orthorhombic Sc2ZnAl3 (Pmm2) by LDA (remark: doubtful) => density of states within about 0.4 eV of the Fermi level 0.542 states/eV per atom
monoclinic Ti2Pt2S3Se5 (Pm) by BEEF-vdW => density of states within about 0.4 eV of the Fermi level 0.265 states/eV per atom
tetragonal GdRuSi (P4/nmm) by v2-sregTM => density of states within about 0.2 eV of the Fermi level 0.695 states/eV per atom, spin polarisation near the Fermi level -20.05 %, largest spin moment on one atom 6.933 μB
rhombohedral SrMgPd4Sn2 (R-3m) by HSE06 (remark: doubtful: it includes the strain energy of another functional's geometry) => formation energy -0.82 eV per atom
monoclinic CeRuSn(010) surface (C2/m), 4.8 Å film by PBEsol => surface energy 1.22 J/m²
monoclinic La6PtSe5 (C2/m) by PBEsol => volume 27.3 Å³ per atom
rhombohedral InSbTe2(10-10) surface (R-3m), 6.4 Å film by SCAN+rVV10 => ionization energy 4.81 eV
tetragonal Ba2Nb5O9 (P4/mmm), Sc-on-Ba substitution (ScBa), 1 in 4 by MS-PBEl => density of states within about 0.4 eV of the Fermi level 0.205 states/eV per atom
triclinic MnGa2S2Se2 (P1), In-on-Ga substitution (InGa) (site 2 of 2), 1 in 10 by LDA => net spin moment of the cell 25 μB, largest spin moment on one atom 4.354 μB
rhombohedral V2Mn3Ru3 (R3m), neutral vacant Mn site (Va_{Mn}) (next to 3 Mn, 5 Ru and 6 V), 32-atom cell by r2SCAN (remark: doubtful) => density of states within about 0.4 eV of the Fermi level 0.788 states/eV per atom, spin polarisation near the Fermi level 9.91 %, net spin moment of the cell 40.07 μB, largest spin moment on one atom 3.813 μB
trigonal Ti2NbRu6Al3 (P-3m1) by HSE06 => density of states within about 0.4 eV of the Fermi level 0.563 states/eV per atom
Ti2WRu (P4/mmm), neutral W vacancy, 32-atom cell by r2SCAN => mean outward shift of the defect site's first shell of neighbours -0.077 Å, largest shift of a host atom 0.089 Å
tetragonal Na2CrO4 (I-42m) by optPBE-vdW (remark: doubtful: it includes the strain energy of another functional's geometry) => formation energy -2.09 eV per atom; vs expt.: Na2CrO4 (Cmcm): formation enthalpy = -1342.2 kJ/mol (298 K)
monoclinic PdAgS4(010) surface (P2/c), 3.9 Å film by vdW-DF-cx => density of states within about 0.2 eV of the Fermi level 0.399 states/eV per atom
rhombohedral ordered Cs2S0.5Se0.5 (R-3m), neutral vacant Cs site (VCs) (10-fold site), 24-atom cell by HSE06 => calculated widest gap near the Fermi level 2.534 eV, net spin moment of the cell 1 μB, largest spin moment on one atom 0.320 μB
monoclinic AlB3P3As (Pm), neutral vacant As site (VAs), 32-atom cell by DSH => net spin moment of the cell 1 μB, largest spin moment on one atom 0.262 μB